{"compound": "rhodium silicide", "space_group": "No. 62", "system": "I interstitial defect (I(i)), I takes a site of Si and pushes that atom out, under 1 bar each of HI and H2, if no compound forms", "method": "RPBE on rescaled r²SCAN geometries", "remark": "not checked against measurements; the lowest interstitial has a host atom off its site, which may take a high barrier to reach; the small cell strains the interstitial, raising its energy", "log10 of the iodine solubility (atoms per host atom) at 100 °C": -88.1, "log10 of the iodine solubility (atoms per host atom) at 400 °C": -51.2, "log10 of the iodine solubility (atoms per host atom) at 800 °C": -34.0}